Formula; Case; Functional; Remark; Si-N bond length (min) [angstrom]; Longest Si-N bond distance [angstrom]; Length of the Si–Si bond to the adsorbate [angstrom]
beta-Si₃N₄ (0001) (clean surface); "surface Si atom (bonded to 3 N, and to Si of the adsorbate; 0.1 Å below the adsorbate-free surface's top heavy atom) beside the adsorbed product of the step SiCl3* → SiCl2* + Cl* (earlier: Si2Cl6 dissociates at its bond to SiCl3; SiCl3 = trichlorosilyl), coverage 0.67 per nm²"; r²SCAN+rVV10; "the surface is metastable, as it has a lower form; the product may have lower forms"; 1.76; 1.82; 2.37